DFT results

LAK predicts that EuGe2-type barium disilicide (-1% uniaxial strain along [1-100]) has a density of states within about 0.2 eV of the Fermi energy of 0.250 states/eV per atom and a mean Fermi speed of 5.727 10⁵ m/s.

In experiments on ZnS (phase not stated), the formation enthalpy is -205.98 kJ/mol (298.15 K). DFT-HSE06 predicts that 2H-zinc sulfide has an E$_f$ of -0.94 eV atom⁻¹.

BEEF-vdW predicts that Ni3Cd (I4/mmm) has a calculated E$_g$ of 0.00 eV.

DFT-PBEsol gives ordered InP$_{0.5}$Sb$_{0.5}$ (P$\bar{4}$m2, #115) (at 6 GPa) an average volume per atom of 21.8 Å³/atom.

As measured, Pb2SiO4 (P2/m) at ambient pressure has a density of 7600 kg/m³. DFT-r2SCAN predicts that Pb$_2$SiO$_4$ (lead orthosilicate) (Pnma, #62) (at 7.5 GPa) has a cell parameter a of 7.159 Å, a unit cell dimension b of 5.450 Å, a c-axis lattice parameter of 9.873 Å, a ρ$_{calc}$ of 8.732 g cm⁻³, a mean NN distance of 1.836 Å and a smallest first-neighbour distance of oxygen of 1.618 Å.

DFT-PBEsol predicts that AgIn5 (P4/mmm) has an average volume per atom of 23.7 Å³/atom.

DFT-r2SCAN predicts that ordered LiSn$_{0.5}$Ge$_{0.5}$S$_2$ (Cm, #8) (-0.5% biaxial strain in the (100) plane) has an average volume per atom of 21.5 Å³/atom.

DFT (LDA) predicts that Zr$_3$S (P6$_3$22, #182) has a c$_{44}$ of 42.58 GPa, a polycrystalline Poisson's ratio ν (Hill average) of 0.351, a longitudinal acoustic velocity (polycrystalline average) of 5.440 km/s, a polycrystalline shear wave velocity of 2.607 km/s and a θ$_D$^el of 318.0 K.

OFR2 predicts that TaW2Ag (Fm-3m) has an average volume per atom of 16.4 Å³/atom.

PBEsol+D3 gives C$_6$H$_4$S$_4$ (P$\bar{1}$, #2) (remark: doubtful) an orientationally averaged effective hole mass (harmonic average) of 3.257 m_e.

DFT-HSE06 gives CaMg$_5$Se$_6$ (C2/m, #12) an average volume per atom of 21.3 Å³/atom.

LDA+SOC gives Ca$_2$FePbO$_6$ (I4/m, #87) (remark: not the ground state) a density of states within about 0.2 eV of the Fermi energy of 0.546 states/eV per atom, a largest atomic spin magnetic moment of 1.835 Bohr magnetons and a maximum magnitude of the site-projected orbital moment of 0.072 Bohr magnetons.